First-principles data

Task: estimate the hybrid DFT (HSE06) result for a neutral interstitial H atom in Bi1 I6 Na2 Tl1 (R3) (supercell size: 30 atoms, reference: pure elements).
Answer: defect formation energy 1.63 eV